DFT results

| Formula | Symmetry | Theory | Result |
|---|---|---|---|
| Cs3RbAu2Bi2 | Pm | r²SCAN + spin-orbit coupling | spin splitting of the valence band 59 meV; spin-orbit-induced spin splitting in the conduction band 24 meV; conduction band spin splitting parameter αc 0.67 eV Å |
| C18H12ClN2O2Rh | P-1 | r²SCAN + spin-orbit coupling | spin splitting of the valence band 0.00 meV; valence-band spin-splitting constant 0.00 eV Å; spin-orbit-induced spin splitting in the conduction band 0.00 meV; conduction band spin splitting parameter αc 0.00 eV Å |